Calculated properties

HgZn7Te8 (P3m1) was studied in PET-MAD-S 1.6 (machine-learned potential), where its elastic constant C44 equals 19.26 GPa, its Poisson's ratio from the Hill-averaged bulk and shear moduli equals 0.290, its longitudinal sound speed in the polycrystalline material equals 3.564 km/s, its polycrystalline transverse sound velocity equals 1.937 km/s and its elastic-constant Debye temperature TD equals 208.6 K.
Within GGA-PBEsol, COZr2 (R-3m) (at 6 GPa) is found to have a calculated band gap Eg of 0.0 eV.
Within PET-OMat-S (machine-learned potential), NiSrZn2 (R3m) is found to have a bulk modulus B of 47 GPa.
Within SOGGA, AsBaIrO6 (P312) is found to have a softest optical mode frequency at q = 0 (negative if unstable) of 87.92 cm-1.
Within r²SCAN, CaMgAu2 (P4/mmm) (+2.4% shear strain between [100] and [001]) is found to have a softest optical mode frequency at q = 0 (negative if unstable) of 59.01 cm-1.
Within BLYP, Pt2Ti (I4/mmm) is found to have a volume of 17 Å3/atom.
Within r2SCAN+rVV10, MnTa2V3 (R-3m) is found to have a D(E) averaged from about 0.2 eV below to about 0.2 eV above EF of 0.406 states/eV per atom.
ordered Sn0.25Si0.75 (P-6m2) (-0.5% uniaxial strain along [0001]) was studied in mBEEF, where its calculated band gap Eg equals 0.0 eV.
Mo4W5 (I4/mmm) (-3% biaxial strain in the (100) plane, other dimensions held) was studied in r²SCAN, where its ⟨dNN⟩ equals 2.679 Å, its shortest Mo nearest-neighbour distance equals 2.677 Å and its maximum distance from Mo to its first-shell neighbors equals 2.686 Å.
Ti3Cu (P4/mmm) was studied in HSE, where its formation energy equals 0.0 eV/atom.
Br5Cs2IZr (I4mm) was studied in DD-RSH-CAM, where its calculated minimum direct energy gap equals 4.721 eV.
ordered TaGe0.5Si1.5 (P4mm) was studied in r²SCAN, where its D(E) averaged from about 0.2 eV below to about 0.2 eV above EF equals 0.257 states/eV per atom, its isotropically averaged Drude plasma energy equals 5.703 eV, its ħω_p,ab equals 6.098 eV, its bare c-axis plasma frequency ωp,c equals 4.817 eV, its ⟨ρλ⟩ (orientational average) equals 13.18 10⁻¹⁶ Ω m² and its ρ0λ within the basal plane equals 11.80 10⁻¹⁶ Ω m².
Within r²SCAN, Al2Bi3Ga3P2 (R3m) is found to have a volume of 27 Å3/atom.
Within r²SCAN, ordered CaHf0.5Zr0.5P2 (P2/m) is found to have an elastic-constant Debye temperature TD of 429.1 K.
Within r²SCAN, Cu3Au-type MnPd3 is found to have a softest optical mode frequency at q = 0 (negative if unstable) of 140.5 cm-1.
Within MACE-MPA-0 (machine-learned potential), BaSn3O4 (P-62c) is found to have a volume of 20 Å3/atom.
Within r²SCAN, ordered Cs0.25K0.25Rb0.5MgSb (I4mm) is found to have a static k value of 11.
AgIn2Ir (Pmmm) (on the lattice of IrRhIn2) was studied in GGA-PBEsol, where its D(E) averaged from about 0.2 eV below to about 0.2 eV above EF equals 0.337 states/eV per atom, its mean Fermi velocity ⟨vF⟩ equals 7.138 10⁵ m/s, its isotropically averaged Drude plasma energy equals 5.824 eV and its ⟨ρλ⟩ (orientational average) equals 12.80 10⁻¹⁶ Ω m².
Within r2SCAN+D3(BJ)-ATM, O6PtSSr (P312) is found to have a softest optical mode frequency at q = 0 (negative if unstable) of 129.0 cm-1, an average high-frequency dielectric constant of 4.281, a direction-averaged n(0) of 2.069 and a birefringence (ne − no) of -0.466.
magnesium titanium trioxide (MgTiO3) (Cmc21) was studied in GGA-PBEsol, where its harmonic mean of the directional hole effective masses equals 1.637 m₀, its Hill shear modulus equals 98.96 GPa, its VRH-averaged elastic modulus E equals 247.5 GPa, its Poisson's ratio from the Hill-averaged bulk and shear moduli equals 0.251 and its longitudinal sound speed in the polycrystalline material equals 8.748 km/s. When MgTiO3 (ilmenite structure, R-3) is measured, the longitudinal speed of sound is 8.38 km/s (polycrystal).
NaNbOCl4 (C2) was studied in HSE06+D3(BJ), where its softest optical mode frequency at q = 0 (negative if unstable) equals -39.85 cm-1.
Within LDA, SnVS4 (R3m) (remark: doubtful: it relaxed to a cell whose proportions differ from the given one's by over 8%) is found to have a formation energy of -0.6 eV/atom.
Within GGA-PBEsol, BaH3ISr (C2/m) (remark: doubtful) is found to have an electron effective mass m* of 0.45 m₀.
FeGa5Hf (P4/mmm) was studied in HSE, where its elastic constant C33 equals 205.5 GPa, its elastic constant C44 equals 65.87 GPa, its Poisson's ratio from the Hill-averaged bulk and shear moduli equals 0.268, its longitudinal sound speed in the polycrystalline material equals 4.925 km/s, its polycrystalline transverse sound velocity equals 2.774 km/s and its elastic-constant Debye temperature TD equals 366.2 K.
ordered KSbS0.5Se1.5 (P1) was studied in GGA-PBEsol, where its calculated band gap Eg equals 1.1 eV.
Within HSE, BiCrF6 (R-3) (remark: doubtful: it relaxed to a cell whose proportions differ from the given one's by over 8%; without LO-TO splitting) is found to have a highest optical phonon frequency at Γ of 606 cm-1.
CdOSc2Zr (P4/mmm) was studied in r²SCAN (remark: without LO-TO splitting), where its highest optical phonon frequency at Γ equals 480 cm-1.
Na2InGaS4 (I-4) was studied in GGA-PBEsol, where its softest optical mode frequency at q = 0 (negative if unstable) equals 82.53 cm-1, its average high-frequency dielectric constant equals 4.691, its direction-averaged n(0) equals 2.166 and its birefringence (ne − no) equals 0.015.
Within WC, AuBiOS (Cmme) is found to have a calculated band gap Eg of 0.0 eV.
Within PET-OMAD-S (machine-learned potential), LiPdRhZn (F-43m) is found to have a Hill shear modulus of 51.67 GPa, a VRH-averaged elastic modulus E of 137.8 GPa, an elastic constant C11 of 175.3 GPa, an elastic constant C12 of 118.9 GPa, an elastic constant C44 of 77.44 GPa and a Poisson's ratio from the Hill-averaged bulk and shear moduli of 0.333.
AlGaInN3 (P3m1) (-3% biaxial strain in the (11-20) plane) was studied in GGA-PBEsol (remark: without LO-TO splitting), where its highest optical phonon frequency at Γ equals 785 cm-1.
Fe3Se4V (P-43m) was studied in r²SCAN (remark: doubtful), where its softest optical mode frequency at q = 0 (negative if unstable) equals 64.70 cm-1.